DFT results

Compound	Space group	Case	Functional	Remark	Result	expt.
BeHgPb2As4	I-42m	on the lattice of BeHgSn2As4	r2SCAN	-	average DOS within approximately ±0.2 eV of the Fermi level 0.082 states/eV per atom	-
Cr2MoFe	Fm-3m	on the lattice of V2MoFe	LDA	-	net magnetic moment μ 0.52 μB per atom	-
InGaAl2N4	I-42m	+2.4% biaxial strain in the (001) plane	evGW0@r²SCAN	-	computed min. direct gap 3.288 eV	-
ZrS2	R-3m	-1% biaxial strain in the (0001) plane	r²SCAN+D3(BJ)	-	unit-cell edge length a 3.636 Å; c-axis lattice parameter 35.56 Å; D_calc 3.801 g/cc; mean nearest-neighbour (NN) spacing 2.555 Å; shortest Zr–X distance (X in the first shell) 2.555 Å; longest Zr bond length in the first coordination shell 2.555 Å	unstrained ZrS2 (P-3m1): density = 3.82 g/cm³ (pycnometry)
Sc2RuPd	Fm-3m	-	vdW-DF	doubtful: it includes the strain energy of another functional's geometry	E_form -0.81 eV/atom	-
ScZrW4	F-43m	-	HSE06	-	Poisson's ratio (Hill) 0.329; longitudinal wave velocity of the polycrystalline aggregate 4.963 km s⁻¹; transverse elastic wave velocity in the polycrystal 2.507 km s⁻¹; Debye characteristic temperature from elastic data 317.6 K	-
BaLa2ZnS5	I4/mcm	-	SG4	-	E_form -1.88 eV/atom	-
Li2NaInCl6	R3	-	evGW@r²SCAN	-	computed band gap 7.34 eV	-